Within r2SCAN+rVV10, cubic AuSbSr2 (space group No. 225) is found to have a magnetic moment of 0.00 μB per atom.

Within r2SCAN, cubic HfIr4Mg3 (space group No. 229) is found to have a magnetic moment of 0.00 μB per atom.

orthorhombic O2Sr (space group No. 62) was studied in r2SCAN+rVV10, where its magnetic moment equals 0.00 μB per atom.

rhombohedral Al4CoPt2 (space group No. 166) was studied in r2SCAN, where its magnetic moment equals 0.00 μB per atom.

Within r2SCAN, hexagonal RbTe (space group No. 194) is found to have a magnetic moment of 0.00 μB per atom.

Within r2SCAN, tetragonal Cr8Ru (space group No. 139) is found to have a magnetic moment of 0.00 μB per atom.

Within r2SCAN+rVV10, orthorhombic Ac4P3S (space group No. 65) is found to have a magnetic moment of 0.00 μB per atom.

Within r2SCAN, trigonal Co3Fe2Si (space group No. 164) is found to have a magnetic moment of 1.82 μB per atom.

orthorhombic Ge5La2Ru3 (space group No. 72) was studied in r2SCAN, where its magnetic moment equals 0.00 μB per atom.

Within HSE06, orthorhombic antiperovskite OSiSr3 is found to have a magnetic moment of 0.00 μB per atom.

orthorhombic perovskite CaO3Zr was studied in r2SCANh, where its magnetic moment equals 0.00 μB per atom.

hexagonal Dy3In3Pd2 (space group No. 189) was studied in r2SCAN+rVV10 (remark: 4f moments left out), where its magnetic moment equals 0.00 μB per atom.